| compound | system | method | remark | smallest-magnitude principal value of the ⁶⁹Ga hyperfine tensor [MHz] | gallium-69 hyperfine parameter along the principal axis of second-strongest coupling [MHz] | ⁶⁹Ga A-tensor eigenvalue of largest magnitude [MHz] |
|---|---|---|---|---|---|---|
| GaN | nitrogen monovacancy, charge +2, spin 1/2, about C3v symmetry, nucleus: Ga with 3 N at 1.88 Å, 3.58 Å from the atom with the most spin | HSE06 hybrid DFT | this charge is never the stable one; rough, as it's sensitive to the k-mesh; the isotropic part lacks core polarization | 22.5 | -31.7 | -31.7 |